DFT results

| formula | system | method | remark | result |
|---|---|---|---|---|
| the gas-phase dissociative ionization e⁻ + IrH(PF3)2 → IrH(PF3)⁺ + PF3 + 2 e⁻ | - | ωB97M-V//ωB97X-D3(BJ) | not checked against measurements | thermodynamic energy threshold E_thr at 0 K 9.78 eV |
| CH3CH(CH3)NCH2(ads) → CH3CH(CH3)NCH(ads) + H(ads) on CoAl(110) with mixed Al/Co termination | - | harmonic transition-state theory on rev-vdW-DF2 | this method missed its lab check on barriers | log10 of the reverse rate constant in s⁻¹ at 300 °C, per site at unit coverages 6.9; log10 of the reaction probability per gas-surface collision at 300 °C 0.0 |
| F_S point defect in suspended monolayer 1T-ZrS2 | - | HSE | such sites, shapes and spins missed their lab check | total spin magnetization for charge state +1 0.0 Bohr magnetons; F–Zr bond length to the nearest neighbor (q = +1) 2.33 Å; Bader net charge on fluorine in charge state +1 -0.84 e |
| thermal ALD of MoSi2 on Si-terminated tetragonal MoSi2(112) from Mo((CH3)3CN)2(N(CH3)2)2, then SiHCl3, then H2 | doses: 10 Pa for 2 s then 100 Pa for 10 s then 100 Pa for 10 s, with 5 s purges | a mean-field microkinetic model on rev-vdW-DF2 (worse than guessing on published processes) | this model missed its lab check; growth from the precursor alone may be false; the model has no sink for the precursor's carbon, so any that stays limits growth; some by-products' volatility is assumed; saturation is unsure, as dense layers rebuild the surface; no growth of MoSi2, with solid Si3N4 favoured; that may be false, as this functional puts deposition too far uphill; not yet steady | net Mo atom uptake per ALD cycle at 200 °C 0.0062 atoms/nm²; net Si atom uptake per ALD cycle at 200 °C 0.00 atoms/nm²; net Mo atom uptake per ALD cycle at 300 °C 0.00 atoms/nm²; net Si atom uptake per ALD cycle at 300 °C 0.025 atoms/nm² |
| aqueous cleavage of the Ge-O bond of Ge(OH)3-OSiH3 (a cluster model of SiGe's oxide) by HO2⁻ (keeping its O-O bond) | associative pathway, 3 additional explicit waters, etchant concentration 1 mol/L | r2SCAN-D4/SMD//B3LYP-D4 | this method missed its lab check | Gibbs free energy of activation ΔG‡ at 25 °C for the greatest climb from the reactants or any previously reached minimum 40.9 kJ mol⁻¹; log10 of the pseudo-first-order Eyring rate constant per bond in s⁻¹ at 25 °C and 1 mol/L etchant 5.6 |
| bare a-InGaZnO4 | Cl atom (bonded to Ga, and to Zn of the surface) of intact adsorbed GaCl3, 0.86 nm⁻² coverage | PBEsol ΔSCF on r2SCAN+rVV10 geometries | its lab check passed, but had no case like this; one small patch, and a learned potential made the glass; partly dissociated, with a bond stretched by over 18% | binding energy Eb of the chlorine 2p3/2 level with respect to the vacuum level of the surface without adsorbates (calibrated to one measured line) 204.35 eV |
| the reaction Ir(CH2CHCH2)3(g) + 51/4 O2(g) → Ir(s) + 9 CO2(g) + 15/2 H2O(g) | - | ωB97M(2) with measured sublimation enthalpies | the same calculation in ωB97M-V missed its lab check | ΔH_rxn(298 K) -56.29 eV |
| amorphous multicomponent oxide with In, Ga and Zn cations in a mole ratio of 5:1:3 | In atom (with a share of the trapped electrons; neighbours O at 2.15, 2.16, 2.35 and 2.35 Å; nearest metal Zn at 2.96 Å; 1.63 Å from the defect) at an O vacancy holding one H (charge -1; as H on metal; the missing O was bonded to 1 Ga and 2 Zn; nearest metals In at 1.6 Å, In at 1.8 Å, Zn at 1.9 Å, Zn at 3.5 Å and In at 3.6 Å) | r²SCAN | such values missed their lab check, which had only other elements; a learned potential made the glass; it may ionize in a larger cell; metals trap two of the electrons, and in HSE06 such forms are almost never as stable as charge +1 | C_Q (e²qQ/h) of ¹¹⁵In 155 MHz; EFG tensor asymmetry 0.39 |
| SiO2 etching by aqueous HF2⁻ plus NH4⁺ (cluster SiF3-OSiH3, Si-O bond broken) | reactants plus 3 explicit H2O, preformed etchant complex conc. 1 M, associative mechanism | ωB97M-V/SMD//B3LYP-D4 | this method missed its lab check; the change with temperature is unreliable | Gibbs free energy of activation ΔG‡ at 80 °C for the greatest climb from the reactants or any previously reached minimum 30.8 kJ mol⁻¹; log10 k (Eyring, per bond, k in s⁻¹, 80 °C, 1 M preassociated etchant) 8.3 |
| slab model of the antipolar orthorhombic Pbca ZrO2 (100) surface (free-standing, 6 cation layers) | indexing cell: 10.1 × 5.3 × 5.1 Å, adsorbate: O (as peroxide), coverage per face: 2 O per 27 Å² cell | r2SCAN+rVV10 | not checked against measurements; rough | energy of an S = 1 state with respect to the S = 0 state 3.1 eV |
| aqueous oxidation of the Ge-Ge bond of Ge(SiH3)2(OH)-GeH3 (a cluster model of SiGe) by peracetic acid | +3 explicit H2O, 1 M etchant, 1-step oxidation | ωB97M-V/SMD//B3LYP-D4 | this method missed its lab check; the change with temperature is unreliable; B3LYP-D4 and ωB97M-V disagree, so the saddle may be misplaced; probably too high, as this functional overestimates saddles with a long O-O bond; ωB97M-V's barriers for Ge and SiGe are far above those from measured etch rates | Gibbs free energy of activation ΔG‡ at 80 °C for the greatest climb from the reactants or any previously reached minimum 142.6 kJ mol⁻¹; log10 of the pseudo-first-order Eyring rate constant per bond in s⁻¹ at 80 °C and 1 mol/L etchant -8.2 |
| clean (0001) surface of ruthenium | reaction Ru(EtCp)2 → C14H17Ru* + H* (by C-H scission; Ru(EtCp)2 = bis(ethylcyclopentadienyl)ruthenium) at a full inhibitor layer of diethyl sulfide (bound by Et2S → C2H5S* + C2H5*; 2.5 per nm²), cell footprint 1.57 nm² | r2SCAN+rVV10 | not checked against measurements; the inhibitors move aside, over an unknown barrier | reaction energy with the products still adsorbed, referenced to the separated reactants 0.26 eV |
| sinoite (Si2N2O) | point defect P_Si, charge 0, spin 1/2, about C1 symmetry, nucleus: N with 1 P at 1.70 Å and 2 Si at 1.73 to 1.75 Å, 1.7 Å from the atom with the most spin | HSE | this charge is never the stable one | isotropic hyperfine parameter A_iso of ¹⁴N 24.5 MHz; dipolar hyperfine coupling T of ¹⁴N (A∥ = A_iso + 2T) 1.96 MHz; ¹⁴N quadrupole coupling constant e²qQ/h -3.02 MHz; asymmetry parameter of the electric-field-gradient (EFG) tensor 0.68; N↑ − N↓ in the atom's Voronoi cell 0.046 electrons; l = 0 projected spin population in the atom's PAW sphere 0.008 electrons |
| dehydrated a-SiO2 surface carrying free OH groups (1.4 per nm²) alongside strained, exposed Si atoms | O atom (in CO2; bonded to C; accepting an H bond from O) of reacted CO2 (inserted into a surface Si-O bond), 0.69 nm⁻² coverage | r2SCAN+rVV10 | one small patch, and a learned potential made the glass; the surface is metastable, as it has a lower form; other products may be lower | internuclear distance of the oxygen-carbon bond 1.20 Å; H-to-acceptor distance in the hydrogen bond received from oxygen 1.95 Å; height above the topmost non-hydrogen atom of the adsorbate-free surface 0.2 Å |
| hydroxylated (-111) face of monoclinic-phase HfO2 bearing 2.3 terminal and 2.3 bridging OH groups per square nanometer | C atom (in C8H13HfO; bonded to 3 H and Hf, and to Hf of the surface) of the adsorbed product of the step O-H* + Hf(MeCp)2Me(OMe) → O-Hf(MeCp)Me(OMe)* + MeCpH, 0.76 nm⁻² coverage | r2SCAN+rVV10 | the product may have lower forms | distance from C to its nearest bonded H neighbour 1.09 Å; d_max(C–H) 1.10 Å; internuclear distance of the carbon-hafnium bond 2.32 Å; C–Hf bond length to the surface 2.65 Å; height above the topmost non-hydrogen atom of the adsorbate-free surface 0.8 Å |
| gaseous MoMe3⁻ | quintet, anion of: trimethylmolybdenum | PBE0-D3(BJ)//ωB97X-D3(BJ) | the singlet is spin-contaminated, so the true gap may differ much; a ground state's spin is unsure | electronic energy difference (singlet minus quintet) 0.61 eV |